Compound	Symmetry	System	Functional	Remark	Calculated E_g [eV]	measured
InGaPAs	Pmm2	-	HSE06	-	1.1	-
In₃GaP₃As	Cm	-	evGW@r2SCAN	-	1.2	-
HgSc₂SeTe₃	P1	on the lattice of HgAl2SeTe3	HSE06	-	1.7	-
Co₂SnGe₂	P3̄m1	-	HSE12s+SOC	-	0.0	-
CaIn₂Si₂	P3̄m1	-	r2SCAN	-	0.0	-
In2Ga4P3Sb3	P3m1	on the lattice of In2Ga4As3Sb3	LDA	-	0.0	-
Na₃LiSr₂O₄	Cm	-1% biaxial strain in the (100) plane	RS-DDH	-	5.7	-
MgPd5As	P4/mmm	-	AM05	-	0.0	-
Li₃BrICl	Cc	+1.5% biaxial strain in the (100) plane	evGW@r2SCAN	-	7.6	-
Ti₂CAs	R3̄m	-	HSE06	-	0.0	-
Ru₄Zr₃Ge	Im3̄m	-	HSE06	-	0.0	-
InAl2P3	I-4m2	-	DD-r2SCANH	-	2.4	-
Mg3ZnO4	Pmm2	at 16 GPa	HSE06	-	3.9	-
Rb2NaRhBr6	P-3m1	-	PBEsol+DMFT	-	1.9	-
K2BaTa2O7	I4/mmm	-	HSE03	-	3.2	-
paramontroseite VO2	Pnma	-1% biaxial strain in the (001) plane	HISS	doubtful	2.4	unstrained VO2 (P21/c): band gap 0.6 eV
Ge₃Se₄O₂	P1	+2.4% biaxial strain in the (010) plane, other dimensions held	mBJ	-	2.0	-
Ca₂Zn₂GeSn	P6̄m2	-	HSE06	-	0.0	-
Ca3S2Se	Immm	-	HSE06	-	3.2	-
B₄NAs₃	Amm2	-	PBEsol	-	0.0	-
La₃YIn₄O₁₂	Pm	-	r2SCAN	-	3.4	-
GeO₂	I4₁/amd	-	evGW0@r2SCAN	-	5.4	GeO2 (rutile, P42/mnm): band gap 4.68 eV
VCoGe	P63/mmc	-0.8% biaxial strain in the (0001) plane	AM05	-	0.0	-
NbPt	Amm2	+1% uniaxial strain along [001], other dimensions held	PBEsol	-	0.0	unstrained NbPt (phase not stated): band gap 0 eV (a metal, no gap)
Sc₆TeS₁₂	R3̄	-	HSE03	-	0.2	-
K₂MgZnSTe₂	Cm	-	HSE06	-	3.0	-
Pb₂GeSi₇	Imm2	on the lattice of Sn2GeSi7	MS2	-	0.0	-
elpasolite Cs₂AgScBr₆	-	-	HSE06	-	4.1	-
Cd₄HgZnS₆	P3m1	on the lattice of Cd4HgZnSe6	r2SCAN+SOC	-	0.8	-
HfSn2S4Se2	Cm	+2.4% biaxial strain in the (001) plane	HSE06+D3(BJ)	-	1.0	-
In₂PSb	Cm	-	evGW@r2SCAN	-	0.5	-
vacancy-ordered double perovskite Cs₂GeCl₆	-	-	evGW@r2SCAN	-	6.2	-